Simulation summary

r2SCAN molecular dynamics gives a recoiling Hf atom in HfO2 (monoclinic baddeleyite structure, axes a < b < c, β = 99°, bonded to 7 O, 192-atom cell at 0 K, kicked about 3° off [-100], 46° from pointing at a bonded neighbour, on a line that passes 0.9 Å from the O atom 3.4 Å ahead, one trajectory after a recoil of 46.9 eV) a distance of the primary knock-on atom (PKA) from its initial position at 9.21 fs of 0.65 angstrom, a distance of the primary knock-on atom (PKA) from its initial position at 12.42 fs of 0.86 angstrom, a distance of the primary knock-on atom (PKA) from its initial position at 19.13 fs of 1.28 angstrom, a distance of the primary knock-on atom (PKA) from its initial position at 28.17 fs of 1.82 angstrom, a distance of the primary knock-on atom (PKA) from its initial position at 40.76 fs of 2.44 angstrom and a distance of the primary knock-on atom (PKA) from its initial position at 61.93 fs of 3.26 angstrom.

r2SCAN molecular dynamics predicts that a primary Mo recoil in molybdenum(IV) sulfide (MoS2) (2H polytype, bonded to 6 S, 150-atom supercell at 0 K, r2SCAN+rVV10 lattice, recoil along [-1 0.73 0.27 -0.02], 55° off a bond direction, passing 0.8 Å from the Mo atom 3.1 Å ahead, single trajectory at 42.8 eV recoil) has a distance of the primary knock-on atom (PKA) from its initial position at 763.85 fs of 3.07 angstrom and a distance of the primary knock-on atom (PKA) from its initial position at 1147.28 fs of 3.21 angstrom.

r2SCAN molecular dynamics predicts that a primary In recoil in indium(III) phosphide (InP) (F-43m) (E_recoil = 14.3 eV, single run, T = 0 K, N = 144 atoms, CN = 4 (P), PKA direction [0.34 0.92 -1], 49° off the PKA→P bond vector, impact parameter b = 1.0 Å to In 4.0 Å ahead) has a distance of the primary knock-on atom (PKA) from its initial position at 7.5 fs of 0.37 angstrom, a distance of the primary knock-on atom (PKA) from its initial position at 9.83 fs of 0.48 angstrom, a distance of the primary knock-on atom (PKA) from its initial position at 14.58 fs of 0.70 angstrom, a distance of the primary knock-on atom (PKA) from its initial position at 21.98 fs of 1.04 angstrom, a distance of the primary knock-on atom (PKA) from its initial position at 35.14 fs of 1.59 angstrom and a distance of the primary knock-on atom (PKA) from its initial position at 49.75 fs of 2.14 angstrom.

r2SCAN molecular dynamics predicts that a primary N recoil in gallium(III) nitride (GaN) (P6_3mc) (hexagonal wurtzite lattice, struck atom bound to 4 gallium atoms, cell of 192 atoms at 0 K, a single 17.2 eV recoil in the [-1 0.57 0.43 0.55] direction, 33° from heading straight for a bonded atom, initial line of flight missing the gallium atom 1.6 Å ahead by 1.1 Å) has a distance of the primary knock-on atom (PKA) from its initial position at 293.11 fs of 3.72 angstrom and a distance of the primary knock-on atom (PKA) from its initial position at 440.48 fs of 4.07 angstrom.

r2SCAN molecular dynamics gives a primary Ga recoil in ordered In0.5Ga0.5As (CuAu-ordered zinc blende, PKA bonded to 4 As, 144-atom supercell, 0 K, recoil ≈3° off [001], 55° from the nearest bond direction, impact parameter 1.9 Å to the As atom 4.6 Å ahead, single trajectory at E_PKA = 14.3 eV) a distance of the primary knock-on atom (PKA) from its initial position at 58.21 fs of 3.09 angstrom, a distance of the primary knock-on atom (PKA) from its initial position at 88.92 fs of 4.16 angstrom, a distance of the primary knock-on atom (PKA) from its initial position at 128.84 fs of 4.35 angstrom, a distance of the primary knock-on atom (PKA) from its initial position at 198.32 fs of 4.42 angstrom, a distance of the primary knock-on atom (PKA) from its initial position at 295.82 fs of 5.03 angstrom and a distance of the primary knock-on atom (PKA) from its initial position at 434.85 fs of 5.64 angstrom.